DFT results

Formula  Theory  Remark  Thermochemical onset at 0 K [eV]
gas-phase dissociative ionization e⁻ + W(CO)4(SMe2) → W(CO)4⁺ + Me2S + 2 e⁻  B2GP-PLYP-D3(BJ)//ωB97X-D3(BJ)  not checked against measurements  10.23